- amorphous SiO2/largely crystalline HfO2 with an oxide layer of 75% Ga and 25% Pr: r²SCAN (remark: a learned potential made the glass) threshold voltage shift -0.034 V, Δt (thickness added to the stack) 2.235 Å, E_form per cation w.r.t. crystalline oxide 0.028 eV
- amorphous SiO2/largely crystalline HfO2 with a mixed oxide layer of 75% Nb and 25% Ba: r²SCAN (remark: a learned potential made the glass) threshold voltage shift -0.672 V, Δt (thickness added to the stack) 3.304 Å, E_form per cation w.r.t. crystalline oxide -0.639 eV
- amorphous SiO2/largely crystalline HfO2 stack with an Ce–Yb oxide layer (50% Ce, 50% Yb) at a total cation areal density of 3.6×10¹⁴ cm⁻²: r²SCAN (remark: a learned potential made the glass; this method failed its lab check) threshold voltage shift -0.228 V, Δt (thickness added to the stack) 1.402 Å, E_form per cation w.r.t. crystalline oxide 0.380 eV
- amorphous SiO2/largely crystalline HfO2 with a mixed oxide layer of 75% Ca and 25% W: r²SCAN (remark: a learned potential made the glass) threshold voltage shift -0.670 V, Δt (thickness added to the stack) 2.615 Å, E_form per cation w.r.t. crystalline oxide -0.576 eV
- amorphous SiO2/largely crystalline HfO2 with a mixed oxide layer of 50% Nb and 50% Sc: r²SCAN (remark: a learned potential made the glass) threshold voltage shift -0.100 V, Δt (thickness added to the stack) 2.746 Å, E_form per cation w.r.t. crystalline oxide 0.132 eV
- amorphous SiO2/largely crystalline HfO2 with a mixed oxide layer of 50% Ge and 50% Y: r²SCAN (remark: a learned potential made the glass) threshold voltage shift -0.162 V, Δt (thickness added to the stack) 2.628 Å, E_form per cation w.r.t. crystalline oxide 0.096 eV
- amorphous SiO2/largely crystalline HfO2 with a layer of Mg oxide at 3.6×10¹⁴ cations/cm²: r²SCAN (remark: a learned potential made the glass; this method failed its lab check) threshold voltage shift -0.235 V, Δt (thickness added to the stack) 0.779 Å, E_form per cation w.r.t. crystalline oxide 0.107 eV
- amorphous SiO2/largely crystalline HfO2 with a mixed oxide layer of 75% B and 25% Ba: r²SCAN (remark: a learned potential made the glass) threshold voltage shift -0.662 V, Δt (thickness added to the stack) 2.467 Å, E_form per cation w.r.t. crystalline oxide -0.534 eV
- amorphous SiO2/largely crystalline HfO2 with a mixed oxide layer of 75% Lu and 25% Sn: r²SCAN (remark: a learned potential made the glass) threshold voltage shift -0.332 V, Δt (thickness added to the stack) 2.499 Å, E_form per cation w.r.t. crystalline oxide 0.301 eV
- amorphous SiO2/largely crystalline HfO2 with an oxide layer of 75% W and 25% Lu: r²SCAN (remark: a learned potential made the glass) threshold voltage shift -0.038 V, Δt (thickness added to the stack) 3.930 Å, E_form per cation w.r.t. crystalline oxide 0.058 eV
- amorphous SiO2/largely crystalline HfO2 with a mixed oxide layer of 75% Gd and 25% In: r²SCAN (remark: a learned potential made the glass) threshold voltage shift -0.324 V, Δt (thickness added to the stack) 2.597 Å, E_form per cation w.r.t. crystalline oxide -0.034 eV
- amorphous SiO2/largely crystalline HfO2 with a mixed oxide layer of 50% Lu and 50% Y: r²SCAN (remark: a learned potential made the glass) threshold voltage shift -0.373 V, Δt (thickness added to the stack) 2.510 Å, E_form per cation w.r.t. crystalline oxide 0.069 eV
- amorphous SiO2/largely crystalline HfO2 with a mixed oxide layer of 50% La and 50% Na: r²SCAN (remark: a learned potential made the glass) threshold voltage shift -1.167 V, Δt (thickness added to the stack) 2.212 Å, E_form per cation w.r.t. crystalline oxide -0.895 eV
- amorphous SiO2/largely crystalline HfO2 with a mixed oxide layer of 50% Gd and 50% La: r²SCAN (remark: a learned potential made the glass) threshold voltage shift -0.617 V, Δt (thickness added to the stack) 2.789 Å, E_form per cation w.r.t. crystalline oxide -0.343 eV
- amorphous SiO2/largely crystalline HfO2 stack with an Ag–Lu oxide layer (50% Ag, 50% Lu) at a total cation areal density of 10.9×10¹⁴ cm⁻²: r²SCAN (remark: a learned potential made the glass; this method failed its lab check) threshold voltage shift -1.001 V, Δt (thickness added to the stack) 3.247 Å, E_form per cation w.r.t. crystalline oxide 0.097 eV
- amorphous SiO2/largely crystalline HfO2 with an oxide layer of 75% Sr and 25% Mg: r²SCAN (remark: a learned potential made the glass) threshold voltage shift -1.016 V, Δt (thickness added to the stack) 2.230 Å, E_form per cation w.r.t. crystalline oxide -0.839 eV
- amorphous SiO2/largely crystalline HfO2 with a mixed oxide layer of 50% Ac and 50% Sn: r²SCAN (remark: a learned potential made the glass) threshold voltage shift -0.503 V, Δt (thickness added to the stack) 3.063 Å, E_form per cation w.r.t. crystalline oxide -0.007 eV
- a-SiO2/predominantly crystalline HfO2 with an oxide dipole layer of Y: r²SCAN (remark: a learned potential made the glass) threshold voltage shift -0.468 V, Δt (thickness added to the stack) 2.574 Å, E_form per cation w.r.t. crystalline oxide -0.048 eV
- amorphous SiO2/largely crystalline HfO2 with a layer of Mo oxide at 10.9×10¹⁴ cations/cm²: r²SCAN (remark: a learned potential made the glass; this method failed its lab check) threshold voltage shift -0.455 V, Δt (thickness added to the stack) 6.773 Å, E_form per cation w.r.t. crystalline oxide 0.074 eV
- amorphous SiO2/largely crystalline HfO2 with a mixed oxide layer of 50% Bi and 50% Zr: r²SCAN (remark: a learned potential made the glass) threshold voltage shift -0.333 V, Δt (thickness added to the stack) 2.877 Å, E_form per cation w.r.t. crystalline oxide -0.021 eV
- amorphous SiO2/largely crystalline HfO2 with an oxide layer of Lu, at 3.6×10¹⁴ cations/cm²: r²SCAN (remark: a learned potential made the glass; this method failed its lab check) threshold voltage shift -0.047 V, Δt (thickness added to the stack) 1.280 Å, E_form per cation w.r.t. crystalline oxide 0.275 eV
- amorphous SiO2/largely crystalline HfO2 with a mixed oxide layer of 75% Ca and 25% P: r²SCAN (remark: a learned potential made the glass) threshold voltage shift -0.690 V, Δt (thickness added to the stack) 2.470 Å, E_form per cation w.r.t. crystalline oxide -0.898 eV
- amorphous SiO2/largely crystalline HfO2 with an oxide layer of 50% Tb and 50% W: r²SCAN (remark: a learned potential made the glass) threshold voltage shift -0.208 V, Δt (thickness added to the stack) 3.497 Å, E_form per cation w.r.t. crystalline oxide -0.129 eV
- amorphous SiO2/largely crystalline HfO2 with a mixed oxide layer of 75% Rb and 25% Y: r²SCAN (remark: a learned potential made the glass) threshold voltage shift -1.668 V, Δt (thickness added to the stack) 2.801 Å, E_form per cation w.r.t. crystalline oxide -1.460 eV